Calculated properties

B3LYP-D4/C-PCM with 12 explicit outer waters predicts that the monoanion [MoO$_2$F$_2$(OH)(H$_2$O)]⁻ in water solution (singlet state, octahedral geometry) has an average bond distance r(Mo–F) of 2.027 angstrom, an average Mo=O bond length of 1.704 angstrom, a mean bond length ⟨Mo–OH⟩ of 1.943 angstrom, a ⟨r(Mo–OH2)⟩ of 2.414 angstrom, a number of hydrogen bonds accepted from the solute by outer-shell water molecules of 3 and a number of H-bonds accepted by the solute from the outer waters of 6.
B3LYP-D4/C-PCM with 12 explicit outer waters predicts that [MoOF(OH)$_4$]2− in water (octahedral coordination, spin doublet) has an average bond distance r(Mo–F) of 2.202 angstrom, an average Mo=O bond length of 1.705 angstrom, a mean bond length ⟨Mo–OH⟩ of 2.022 angstrom, a number of hydrogen bonds accepted from the solute by outer-shell water molecules of 3 and a number of H-bonds accepted by the solute from the outer waters of 9.
B3LYP-D4/C-PCM with 12 explicit outer waters predicts that the monoanion [MoF$_3$(OH)$_2$(H$_2$O)]⁻ in water solution (octahedral, S = 1) has an average bond distance r(Mo–F) of 2.021 angstrom, a mean bond length ⟨Mo–OH⟩ of 1.922 angstrom, a ⟨r(Mo–OH2)⟩ of 2.255 angstrom, a number of hydrogen bonds accepted from the solute by outer-shell water molecules of 4 and a number of H-bonds accepted by the solute from the outer waters of 6.
B3LYP-D4/C-PCM with 12 explicit outer waters predicts that the aqueous [MoF$_2$(OH)(H$_2$O)$_3$] complex (oct., spin mult. 4) has an average bond distance r(Mo–F) of 2.040 angstrom, a mean bond length ⟨Mo–OH⟩ of 2.067 angstrom, a ⟨r(Mo–OH2)⟩ of 2.197 angstrom, a number of hydrogen bonds accepted from the solute by outer-shell water molecules of 7 and a number of H-bonds accepted by the solute from the outer waters of 5.